## NaLiRu2O6 (C2, #5)
DFT (r2SCAN) results
density: 4.927 g cm⁻³
average distance from each atom to its closest neighbor: 1.975 Å
cell parameter a: 5.040 Å
lattice constant b: 8.572 Å
lattice constant c: 5.257 Å
lattice angle β of the conventional cell: 103.2 degrees

## Nb2Ru3Al (P4/mmm, #123), (101) surface plane, 11.7 Å film
BEEF-vdW results
remark: doubtful: it includes the strain energy of another functional's geometry
E_surf: 2.77 J/m²

## TaSnS4 (P21/m), sheet, 2 layers
rev-vdW-DF2 results
density of states within about 0.2 eV of the Fermi energy: 0.233 states/eV per atom

## U2Fe2Sn (P4/mbm, #127), (100) surface plane, 10.8 Å film
DFT (PBEsol) results
average distance from each atom to its closest neighbor: 2.526 Å
z_max − z_min of the slab's atomic positions: 8.981 Å
minimum atomic pair distance r_min: 2.470 Å

## CsHSe (R3m, #160)
DFT (r2SCAN) results
elastic constant C13: 7.63 GPa
elastic constant C33: 8.49 GPa
elastic constant C44: 7.34 GPa
Poisson's ratio (Voigt–Reuss–Hill average): 0.325
aggregate compressional wave velocity VP: 2.075 km s⁻¹
aggregate shear-wave velocity VS: 1.056 km s⁻¹

## Ca3Pd (Pnma, #62)
optPBE-vdW results
calculated electronic band gap: 0.00 eV

## USbSe (P4/nmm, #129)
HSEsol results
maximum local spin moment: 2.730 Bohr magnetons
experimental value: ordered moment 1.5 μB (ZrSiS type, for U)

## Hf5TaC6, (010) film, about 15 Å thick ({110} on the underlying cubic axes), with Ge for the outermost C
HISS results
work function: 5.01 eV

## Zr6CoAs2 (P31m, #157), point defect B_i⁰, 27-atom cell, from the pure elements
r²SCAN-L results
remark: doubtful: it includes the strain energy of another functional's geometry
ΔEf: 0.11 eV

## Zr5NiPt2 (P-4m2, #115)
EAM (force field) results
Γ-point frequency of the computational cell's topmost phonon branch: 313.4 cm-1

## Y6AlSb2 (P-62m), (10-10) surface, 21.2 Å film
DFT (PBEsol) results
E_surf: 0.98 J/m²

## Ni2AgAl3 (P3m1), neutral Ni vacancy (6-fold site), 24-atom cell, from the pure elements
DFT-LDA results
remark: doubtful: it includes the strain energy of another functional's geometry
ΔEf: 1.70 eV

## Ta4NbW (P4/mmm, #123), (101) surface plane, 9.3 Å film
TM results
remark: doubtful: it includes the strain energy of another functional's geometry
E_surf: 3.29 J/m²

## La2W2O9 (P-1, #2)
HSE12s results
calculated widest DOS gap near the Fermi level EF: 4.884 eV
calculated HOMO-LUMO energy gap ΔEHL: 4.884 eV

## TaPd (P4/mmm, #123), (110) surface plane, 5.9 Å film
r²SCAN+SOC results
calculated electronic band gap: 0.00 eV

## MgPbSe2 (R3m, #160), (11-20) surface plane, 12.0 Å film
DFT (PBEsol) results
ionization potential: 4.74 eV